Calculated properties

[r²SCAN+U] PuCoZnO6 (P-31c): Pu magnetic moment = 1.20 μB, O magnetic moment = -0.07 μB